Computed values

We ran HSE06 hybrid DFT on BaCaMo2O8 in #82 and found that its computed band gap is 5.3 eV.